DFT (r2SCAN) run on amorphous InGaZnO4, O atom (bonded to 1 Ga and 2 Zn; 3.58 Å from the defect) at interstitial H (charge -1; as a hydroxyl; nearest metals Zn at 2.4 Å, Ga at 2.5 Å, Ga at 2.7 Å, Zn at 2.9 Å and Zn at 2.9 Å) (remark: not checked against measurements; a learned potential made the glass; it may ionize in a larger cell; metals trap two of the electrons, and in HSE06 such forms are almost never as stable as charge +1; without the cell's charged background, about 0.2 eV higher per unit of positive charge; with the core hole its sign may differ) finished: O 1s binding energy shift in the initial-state approximation, relative to the O mean in the pristine film = -0.45 eV, O 1s binding energy shift without final-state effects, relative to the same atom in the absence of the defect = -0.07 eV